Crystal; Symmetry; Case; Functional; Remark; Result
monoclinic HfO2; P21/c; Si on Hf's site next to W on Hf's site, in its lowest form at each charge; DFT (r2SCAN); not checked against measurements; relaxation volume of the defect with charge 0 -2.8 Å^3
diamond cubic Si; Fd-3m; Se on Si's site next to interstitial F, in its lowest form at each charge; hybrid DFT (HSE06); -; "relaxation volume of the defect with charge +1, electron chemical potential at the VBM 16.7 Å^3; defect relaxation volume in charge state +1 at E_F = E_CBM 13.8 Å^3; sensitivity of the defect formation energy to biaxial tensile strain in the (001) plane, charge state +1, electron chemical potential at the VBM -128 meV/%; strain derivative of the defect formation energy for uniaxial stress along [110] (tensile strain positive), charge state +1, E_F at the VBM, minimum over defect orientations -121 meV/%; max. dE_f/dε over orientations (uniaxial stress ∥ [110], tensile ε > 0, q = +1, E_F = E_VBM) 1 meV/%"